Formula  Symmetry  Method  Bulk modulus [GPa]
Sr3CuFe2O8  Pmm2  r2SCAN+U  137
ErFe6Ge6  P6/mmm  r2SCAN  130
Co2Sn3Te3  R-3  r2SCAN  80
Co3Ir5  C2/c  r2SCAN  295
Sc3As2S  C2/m  r2SCAN+rVV10  98
BiO(PO4)  P2_12_12_1  r2SCAN  50
LuWO4  P-1  r2SCAN+U  167
VMoO5  P4/n  r2SCAN+U+rVV10  38
Y2PdSb2  R3m  r2SCAN  78
ZnTi2VN2  P63/mmc  PBEsol  180
ZrTi2PdO  I4/mcm  r2SCAN  172
Tm2Cr2C3  C2/m  r2SCAN  164
Y2TeS  R3m  r2SCAN+rVV10  82
FeGeSbO6  P4_2nm  r2SCAN+U  223
MnRh4  I4/m  r2SCAN  230
NaSbP2S6  P21  r2SCAN+rVV10  22